Simulation summary

[DFT (r2SCAN)] ScHf5C6 (C2/m): intraband plasma frequency = 4.45 eV, square root of the mean-square Fermi velocity = 6.43 ×10⁵ m/s, ρ·λ = 17.3 ×10⁻¹⁶ Ω m², lowest plasma frequency ωp = 4.39 eV, maximum Drude plasma frequency = 4.51 eV, electrical resistivity times electron mean free path (ρ·λ) for transport along the best axis = 16.5 ×10⁻¹⁶ Ω m²
[DFT (r2SCAN)] Mg2IrGe2 (C2/m, monoclinic): ρλ product along the least favorable axis = 28.2 ×10⁻¹⁶ Ω m²
[DFT (r2SCAN)] Sr2NiPt3Ge4 (P-4m2, tetragonal): number of 3d electrons per nickel atom in filled states = 8.9, occupied Ni 3d band center relative to the Fermi level = -1.71 eV, number of 5d electrons per platinum atom in filled states = 9.0, occupied Pt 5d band center relative to the Fermi level = -3.85 eV, number of 4s electrons per germanium atom in filled states = 1.5, occupied Ge 4s band center relative to the Fermi level = -8.97 eV
[DFT (r2SCAN)] Zr2TiN3 (I4/mmm, tetragonal): ε″ (interband, 0.5 eV) = 6.3, ε″ (interband, 0.75 eV) = 30, ε″ (interband, 1 eV) = 37, ε″ (interband, 1.25 eV) = 13, ε″ (interband, 1.5 eV) = 7.4, ε″ (interband, 2 eV) = 2.7
[r2SCAN+rVV10] Rb2LiCl3 (Cmcm, orthorhombic): electron effective mass me* along the c direction = 0.42 mₑ, a-axis electron effective mass = 0.45 mₑ, conduction-band effective mass along b = 0.46 mₑ
[DFT (r2SCAN)] Ca2NiPtN (P4/mmm, tetragonal): unsigned on-site spin magnetic moment (Ni, w/ SOC) = 0.50 Bohr magnetons
[DFT (r2SCAN)] Sr2IrCuC (P4/mmm, tetragonal): R(450 nm) = 43 %, R(550 nm) = 46 %, R(633 nm) = 49 %, R(650 nm) = 48 %
[DFT (r2SCAN)] EuAg2Zn3 (P6/mmm, hexagonal): width of the hyperbolic region = 0.00 eV, average interband contribution to Im(ε) in the 800–2500 nm range = 41
[DFT (r2SCAN)] FePdPt2 (P4/mmm): Fermi-level DOS projected onto Fe 3d orbitals (per eV per Fe atom) = 0.76, Fermi-level DOS projected onto Pd 4d orbitals (per eV per Pd atom) = 0.59, Fermi-level DOS projected onto Pt 5d orbitals (per eV per Pt atom) = 0.41
[r2SCAN+rVV10] LiSrIn2Cl5 (Cmc21, orthorhombic): distance to the convex hull = 63 meV/atom, E_coh = 3.55 eV atom⁻¹, density = 3.38 g cm⁻³
[DFT (r2SCAN)] Cd2AlTaO6 (P21/c, monoclinic): main component Vzz of the EFG tensor at Ta = 4.22 ×10²¹ V/m², EFG asymmetry parameter η at the Ta site = 0.18, Ta quadrupolar coupling constant CQ (absolute value) = 324 MHz, highest Ta NQR frequency = 69.1 MHz
[DFT (r2SCAN)] RhAsP (P21/c): average volume per atom = 16.2 A^3/atom
[r2SCAN+U] SrFeF4 (I4/mcm, tetragonal): distance to the convex hull = 58 meV/atom, density = 4.12 g cm⁻³
[DFT (r2SCAN)] TiIrZn2 (Pmmn, orthorhombic): intraband plasma frequency = 3.78 eV, square root of the mean-square Fermi velocity = 4.38 ×10⁵ m/s, ρ·λ = 16.0 ×10⁻¹⁶ Ω m², lowest plasma frequency ωp = 2.99 eV, maximum Drude plasma frequency = 4.20 eV, electrical resistivity times electron mean free path (ρ·λ) for transport along the best axis = 13.9 ×10⁻¹⁶ Ω m²
[DFT (r2SCAN)] LaNi2SnGe (P4/nmm, tetragonal): ε″ (interband, 3 eV) = 9.6, ε″ (interband, 5 eV) = 9.2
[DFT (r2SCAN)] Nb3W2Mo (Cmmm, orthorhombic): ε″ (interband, 0.5 eV) = 50, ε″ (interband, 0.75 eV) = 30, ε″ (interband, 1 eV) = 26, ε″ (interband, 1.25 eV) = 25, ε″ (interband, 1.5 eV) = 27, ε″ (interband, 2 eV) = 18